Simulation summary

- In at the [1-10] Σ11 (113) symmetric tilt grain boundary in bcc Mo, substituting for Mo 2.3 Å from the boundary plane, one solute atom per 0.99 nm²: r²SCAN (remark: this method missed its lab check) ΔE_seg (bulk Mo substitutional reference, negative = exothermic segregation) -0.43 eV
- indium at the coincidence-lattice interface of molybdenum (110) with the nitrogen-terminated (111) face of TiN, substituting on the most compressed Mo site, one solute atom per 0.98 nm², matched at 14:13 surface cells, rotated by 0.8°, TiN strained by 0.2% and -2.7%: r²SCAN (remark: not checked against measurements; an idealized interface, with no sites tried inside the TiN) ΔE_seg (bulk Mo substitutional reference, negative = exothermic segregation) 0.98 eV